DFT results

Within PET-OMat-S (machine-learned potential), Co2 Cu1 Ni1 (P4mm, tetragonal) is found to have a lowest zone-center optical phonon frequency (negative if imaginary) of 142.7 cm-1.
Within PET-OMat-S (machine-learned potential), Au5 Ba1 Mg5 Sr1 (Pmmm, orthorhombic) is found to have a lowest zone-center optical phonon frequency (negative if imaginary) of 36.56 cm-1.